Relaxed structures from a DFT study of RuO2 (P42/mnm); rutile-type structure, in tension along [100]

They can include metastable forms, forms that only their symmetry keeps from distorting, and reference structures, such as a clean host or a free molecule. Many lattices were held, and may come from another functional.

The crystal (RuO2), relaxed in r2SCAN with its tensile strain held at 1% and its other strains free:
{"group": "Pnnm", "cell": {"a": 4.444, "b": 4.524, "c": 3.105}, "sites": [["O", "4g", 0.1975, 0.8079, 0.5], ["Ru", "2a", 0, 0, 0]]}

The crystal (RuO2), relaxed in r2SCAN with its tensile strain held at 2.5% and its other strains free:
{"group": "Pnnm", "cell": {"a": 4.39, "b": 4.591, "c": 3.101}, "sites": [["O", "4g", 0.2017, 0.8114, 0.5], ["Ru", "2a", 0, 0, 0]]}

The crystal (RuO2), relaxed in r2SCAN with its tensile strain held at 5% and its other strains free:
{"group": "Pnnm", "cell": {"a": 4.298, "b": 4.703, "c": 3.095}, "sites": [["O", "4g", 0.208, 0.8161, 0.5], ["Ru", "2a", 0, 0, 0]]}

The crystal (RuO2), relaxed in r2SCAN with its tensile strain held at 7.5% and its other strains free:
{"group": "Pnnm", "cell": {"a": 4.21, "b": 4.815, "c": 3.089}, "sites": [["O", "4g", 0.2132, 0.8193, 0], ["Ru", "2b", 0, 0, 0.5]]}

The crystal (RuO2), relaxed in r2SCAN with its tensile strain held at 10% and its other strains free:
{"group": "Pnnm", "cell": {"a": 4.128, "b": 4.927, "c": 3.083}, "sites": [["O", "4g", 0.2172, 0.8214, 0.5], ["Ru", "2a", 0, 0, 0]]}

The crystal (RuO2), relaxed in r2SCAN with its tensile strain held at 12.5% and its other strains free:
{"group": "Pnnm", "cell": {"a": 4.055, "b": 5.039, "c": 3.076}, "sites": [["O", "4g", 0.2196, 0.8221, 0.5], ["Ru", "2a", 0, 0, 0]]}

The crystal (RuO2), relaxed in r2SCAN with its tensile strain held at 15% and its other strains free:
{"group": "Pnnm", "cell": {"a": 3.989, "b": 5.151, "c": 3.068}, "sites": [["O", "4g", 0.2211, 0.8223, 0.5], ["Ru", "2a", 0, 0, 0]]}

The crystal (RuO2), relaxed in r2SCAN with its tensile strain held at 17.5% and its other strains free:
{"group": "Pnnm", "cell": {"a": 3.93, "b": 5.263, "c": 3.061}, "sites": [["O", "4g", 0.2224, 0.8231, 0.5], ["Ru", "2a", 0, 0, 0]]}

The crystal (RuO2), relaxed in r2SCAN with its tensile strain held at 20% and its other strains free:
{"group": "Pnnm", "cell": {"a": 3.881, "b": 5.375, "c": 3.052}, "sites": [["O", "4g", 0.2225, 0.8237, 0], ["Ru", "2b", 0, 0, 0.5]]}

The crystal (RuO2), relaxed in r2SCAN with its tensile strain held at 22.5% and its other strains free:
{"group": "Pnnm", "cell": {"a": 3.832, "b": 5.487, "c": 3.045}, "sites": [["O", "4g", 0.2226, 0.8255, 0], ["Ru", "2b", 0, 0, 0.5]]}

The crystal (RuO2), relaxed in r2SCAN with its tensile strain held at 25% and its other strains free:
{"group": "Pnnm", "cell": {"a": 3.786, "b": 5.599, "c": 3.042}, "sites": [["O", "4g", 0.2215, 0.8279, 0], ["Ru", "2b", 0, 0, 0.5]]}

The crystal (RuO2), relaxed in r2SCAN with its tensile strain held at 30% and its other strains free:
{"group": "Pnnm", "cell": {"a": 3.712, "b": 5.823, "c": 3.04}, "sites": [["O", "4g", 0.2159, 0.8338, 0], ["Ru", "2b", 0, 0, 0.5]]}

The crystal (RuO2), relaxed in r2SCAN with its tensile strain held at 32.5% and its other strains free:
{"group": "Pnnm", "cell": {"a": 3.699, "b": 5.935, "c": 3.03}, "sites": [["O", "4g", 0.2142, 0.8369, 0.5], ["Ru", "2a", 0, 0, 0]]}

The crystal (RuO2), relaxed in r2SCAN with its tensile strain held at 27.5% and its other strains free:
{"group": "Pnnm", "cell": {"a": 3.75, "b": 5.711, "c": 3.039}, "sites": [["O", "4g", 0.2193, 0.8306, 0.5], ["Ru", "2a", 0, 0, 0]]}

The crystal (RuO2), relaxed in PBEsol with its tensile strain held at 1% and its other strains free:
{"group": "Pnnm", "cell": {"a": 4.429, "b": 4.511, "c": 3.091}, "sites": [["O", "4g", 0.1968, 0.8087, 0.5], ["Ru", "2a", 0, 0, 0]]}

The crystal (RuO2), relaxed in PBEsol with its tensile strain held at 2.5% and its other strains free:
{"group": "Pnnm", "cell": {"a": 4.373, "b": 4.578, "c": 3.088}, "sites": [["O", "4g", 0.2011, 0.8124, 0.5], ["Ru", "2a", 0, 0, 0]]}

The crystal (RuO2), relaxed in PBEsol with its tensile strain held at 5% and its other strains free:
{"group": "Pnnm", "cell": {"a": 4.276, "b": 4.689, "c": 3.083}, "sites": [["O", "4g", 0.2078, 0.8173, 0.5], ["Ru", "2a", 0, 0, 0]]}

The crystal (RuO2), relaxed in PBEsol with its tensile strain held at 7.5% and its other strains free:
{"group": "Pnnm", "cell": {"a": 4.183, "b": 4.801, "c": 3.078}, "sites": [["O", "4g", 0.2132, 0.8205, 0.5], ["Ru", "2a", 0, 0, 0]]}

The crystal (RuO2), relaxed in PBEsol with its tensile strain held at 10% and its other strains free:
{"group": "Pnnm", "cell": {"a": 4.099, "b": 4.913, "c": 3.072}, "sites": [["O", "4g", 0.217, 0.8222, 0.5], ["Ru", "2a", 0, 0, 0]]}

The crystal (RuO2), relaxed in PBEsol with its tensile strain held at 12.5% and its other strains free:
{"group": "Pnnm", "cell": {"a": 4.022, "b": 5.024, "c": 3.065}, "sites": [["O", "4g", 0.2198, 0.8231, 0.5], ["Ru", "2a", 0, 0, 0]]}

The crystal (RuO2), relaxed in PBEsol with its tensile strain held at 15% and its other strains free:
{"group": "Pnnm", "cell": {"a": 3.953, "b": 5.136, "c": 3.058}, "sites": [["O", "4g", 0.2216, 0.8235, 0.5], ["Ru", "2a", 0, 0, 0]]}

The crystal (RuO2), relaxed in PBEsol with its tensile strain held at 17.5% and its other strains free:
{"group": "Pnnm", "cell": {"a": 3.894, "b": 5.248, "c": 3.05}, "sites": [["O", "4g", 0.2224, 0.8233, 0], ["Ru", "2b", 0, 0, 0.5]]}

The crystal (RuO2), relaxed in PBEsol with its tensile strain held at 20% and its other strains free:
{"group": "Pnnm", "cell": {"a": 3.84, "b": 5.359, "c": 3.041}, "sites": [["O", "4g", 0.2229, 0.8238, 0], ["Ru", "2b", 0, 0, 0.5]]}

The crystal (RuO2), relaxed in PBEsol with its tensile strain held at 22.5% and its other strains free:
{"group": "Pnnm", "cell": {"a": 3.795, "b": 5.471, "c": 3.033}, "sites": [["O", "4g", 0.2225, 0.8244, 0.5], ["Ru", "2a", 0, 0, 0]]}

The crystal (RuO2), relaxed in PBEsol with its tensile strain held at 25% and its other strains free:
{"group": "Pnnm", "cell": {"a": 3.751, "b": 5.583, "c": 3.026}, "sites": [["O", "4g", 0.222, 0.8261, 0], ["Ru", "2b", 0, 0, 0.5]]}

The crystal (RuO2), relaxed in PBEsol with its tensile strain held at 32.5% and its other strains free:
{"group": "Pnnm", "cell": {"a": 3.642, "b": 5.918, "c": 3.023}, "sites": [["O", "4g", 0.2134, 0.8355, 0.5], ["Ru", "2a", 0, 0, 0]]}

The crystal (RuO2), relaxed in PBEsol with its tensile strain held at 31.25% and its other strains free:
{"group": "Pnnm", "cell": {"a": 3.65, "b": 5.862, "c": 3.027}, "sites": [["O", "4g", 0.2151, 0.8338, 0.5], ["Ru", "2a", 0, 0, 0]]}

The crystal (RuO2), relaxed in PBEsol with its tensile strain held at 28.78% and its other strains free:
{"group": "Pnnm", "cell": {"a": 3.682, "b": 5.751, "c": 3.027}, "sites": [["O", "4g", 0.2185, 0.8306, 0.5], ["Ru", "2a", 0, 0, 0]]}

The crystal (RuO2), relaxed in PBEsol with its tensile strain held at 30% and its other strains free:
{"group": "Pnnm", "cell": {"a": 3.67, "b": 5.806, "c": 3.025}, "sites": [["O", "4g", 0.2169, 0.832, 0], ["Ru", "2b", 0, 0, 0.5]]}

The crystal (RuO2), relaxed in PBEsol with its tensile strain held at 27.5% and its other strains free:
{"group": "Pnnm", "cell": {"a": 3.7, "b": 5.694, "c": 3.029}, "sites": [["O", "4g", 0.2194, 0.8289, 0.5], ["Ru", "2a", 0, 0, 0]]}

The crystal (RuO2), relaxed in RPBE with its tensile strain held at 1% and its other strains free:
{"group": "Pnnm", "cell": {"a": 4.529, "b": 4.607, "c": 3.131}, "sites": [["O", "4g", 0.1969, 0.8074, 0.5], ["Ru", "2a", 0, 0, 0]]}

The crystal (RuO2), relaxed in RPBE with its tensile strain held at 2.5% and its other strains free:
{"group": "Pnnm", "cell": {"a": 4.48, "b": 4.675, "c": 3.126}, "sites": [["O", "4g", 0.2002, 0.8102, 0.5], ["Ru", "2a", 0, 0, 0]]}

The crystal (RuO2), relaxed in RPBE with its tensile strain held at 5% and its other strains free:
{"group": "Pnnm", "cell": {"a": 4.398, "b": 4.79, "c": 3.118}, "sites": [["O", "4g", 0.2054, 0.8142, 0.5], ["Ru", "2a", 0, 0, 0]]}

The crystal (RuO2), relaxed in RPBE with its tensile strain held at 7.5% and its other strains free:
{"group": "Pnnm", "cell": {"a": 4.32, "b": 4.904, "c": 3.111}, "sites": [["O", "4g", 0.2095, 0.8169, 0.5], ["Ru", "2a", 0, 0, 0]]}

The crystal (RuO2), relaxed in RPBE with its tensile strain held at 10% and its other strains free:
{"group": "Pnnm", "cell": {"a": 4.248, "b": 5.018, "c": 3.102}, "sites": [["O", "4g", 0.2129, 0.8189, 0.5], ["Ru", "2a", 0, 0, 0]]}

The crystal (RuO2), relaxed in RPBE with its tensile strain held at 12.5% and its other strains free:
{"group": "Pnnm", "cell": {"a": 4.184, "b": 5.132, "c": 3.093}, "sites": [["O", "4g", 0.2151, 0.8198, 0.5], ["Ru", "2a", 0, 0, 0]]}

The crystal (RuO2), relaxed in RPBE with its tensile strain held at 15% and its other strains free:
{"group": "Pnnm", "cell": {"a": 4.128, "b": 5.246, "c": 3.083}, "sites": [["O", "4g", 0.217, 0.821, 0.5], ["Ru", "2a", 0, 0, 0]]}

The crystal (RuO2), relaxed in RPBE with its tensile strain held at 17.5% and its other strains free:
{"group": "Pnnm", "cell": {"a": 4.085, "b": 5.36, "c": 3.071}, "sites": [["O", "4g", 0.2175, 0.8218, 0.5], ["Ru", "2a", 0, 0, 0]]}

The crystal (RuO2), relaxed in RPBE with its tensile strain held at 20% and its other strains free:
{"group": "Pnnm", "cell": {"a": 4.048, "b": 5.474, "c": 3.059}, "sites": [["O", "4g", 0.218, 0.8237, 0.5], ["Ru", "2a", 0, 0, 0]]}

The crystal (RuO2), relaxed in RPBE with its tensile strain held at 22.5% and its other strains free:
{"group": "Pnnm", "cell": {"a": 4.017, "b": 5.588, "c": 3.049}, "sites": [["O", "4g", 0.2175, 0.3259, 0.5], ["Ru", "2c", 0, 0.5, 0]]}

The crystal (RuO2), relaxed in RPBE with its tensile strain held at 27.5% and its other strains free:
{"group": "Pnnm", "cell": {"a": 3.986, "b": 5.816, "c": 3.043}, "sites": [["O", "4g", 0.2109, 0.3332, 0.5], ["Ru", "2c", 0, 0.5, 0]]}

The crystal (RuO2), relaxed in RPBE with its tensile strain held at 25% and its other strains free:
{"group": "Pnnm", "cell": {"a": 3.994, "b": 5.702, "c": 3.05}, "sites": [["O", "4g", 0.214, 0.3297, 0.5], ["Ru", "2c", 0, 0.5, 0]]}
